Ga<sub>7</sub>MgZn<sub>2</sub> [Cmmm, no. 65] / r²SCAN / CIELAB lightness: 92 / color coordinate a*: 0.00 / color parameter b*: 0.00 / chroma (C*<sub>ab</sub>): 0.00
TeYb [Fm-3m, no. 225] / r2SCAN+rVV10 / CIELAB lightness: 52 / color coordinate a*: 0.00 / color parameter b*: -5 / chroma (C*<sub>ab</sub>): 5
IrLaMgO<sub>6</sub> [P312, no. 149] / r²SCAN / CIELAB lightness: 68 / color coordinate a*: -9 / color parameter b*: 1 / chroma (C*<sub>ab</sub>): 9
CHfTa [Pnma, no. 62] / r²SCAN / CIELAB lightness: 74 / color coordinate a*: -1 / color parameter b*: 4 / chroma (C*<sub>ab</sub>): 4
B<sub>3</sub>C<sub>2</sub>La<sub>2</sub> [P2/m, no. 10] / r²SCAN / CIELAB lightness: 73 / color coordinate a*: -3 / color parameter b*: 0.00 / chroma (C*<sub>ab</sub>): 3
Cu5Zn [C2/m] / r²SCAN / CIELAB lightness: 87 / color coordinate a*: 4 / color parameter b*: 12 / chroma (C*<sub>ab</sub>): 12
BNi<sub>4</sub>Sc [P6/mmm, no. 191] / r²SCAN / CIELAB lightness: 84 / color coordinate a*: -1 / color parameter b*: 4 / chroma (C*<sub>ab</sub>): 4
Pd8TeSe2 [C2/m] / r²SCAN / CIELAB lightness: 77 / color coordinate a*: 3 / color parameter b*: 2 / chroma (C*<sub>ab</sub>): 3
Ga<sub>3</sub>PdRu<sub>2</sub> [P4/mmm, no. 123] / r²SCAN / CIELAB lightness: 71 / color coordinate a*: -1 / color parameter b*: -3 / chroma (C*<sub>ab</sub>): 3
AlAu<sub>2</sub>Cu<sub>4</sub> [I4/mmm, no. 139] / r²SCAN / CIELAB lightness: 82 / color coordinate a*: 4 / color parameter b*: 9 / chroma (C*<sub>ab</sub>): 10
SrMg2Ir2 [I4/mmm] / r²SCAN / CIELAB lightness: 79 / color coordinate a*: -1 / color parameter b*: -1 / chroma (C*<sub>ab</sub>): 1
FePtRhZn [F-43m, no. 216] / r²SCAN / CIELAB lightness: 79 / color coordinate a*: 0.00 / color parameter b*: -4 / chroma (C*<sub>ab</sub>): 4